First-principles data

Task: estimate the PET-OMat-S (machine-learned potential) result for Zn2HgTe3 in I212121.
Answer: highest Γ-point phonon frequency of the simulation cell 177.8 1/cm and mixing enthalpy with respect to P6422 ZnTe and P6422 HgTe 11.63 meV per atom